Computed values

[PBE] Ag3Cu9Sn4 (Pm), +4.5% uniaxial strain along [001]: volume = 16.1 Å³ per atom